Simulation summary

[LAK on r2SCAN geometries] underdense amorphous InGaZnO4 of density 5.24 g/cm³, O atom (bonded to 1 Ga and 3 Zn; 3.20 Å from the defect) at an O vacancy (charge 0; the missing O was bonded to 1 Ga and 2 Zn; nearest metals Zn at 1.4 Å, Zn at 1.6 Å, Ga at 1.6 Å, Zn at 3.5 Å and Ga at 3.6 Å) (remark: such values missed their lab check; a learned potential made the glass): quadrupole coupling C_Q of ¹⁷O = -1.82 MHz